Computed values

Task: estimate the r2SCAN on r2SCAN+rVV10 geometries result for a surface Hf atom (bonded to 3 O and 3 F, and to O of the adsorbate; 2.7 Å below the adsorbate-free surface's top heavy atom) beside intact adsorbed Mo(CO)6 on a-HfO₂ (6.7 F/nm²) (adsorbed at an areal density of 0.84/nm²) (remark: one small patch, and a learned potential made the glass; the surface is metastable, as it has a lower form).
Answer: ground-state partial charge on Hf from Bader analysis 2.69 e and final-state Bader charge of Hf, including the core-hole charge 2.85 e

Q: What does r2SCAN give for a hafnium atom occupying a lanthanum lattice site complexed with a germanium atom occupying a lanthanum lattice site in hexagonal lanthanum(III) oxide (P3̄m1, no. 164) (charge +2, atom: Hf with 6 O at 2.09 to 2.17 Å, part of the defect)?
A: The ground-state q_Bader(Hf) is 2.61 e.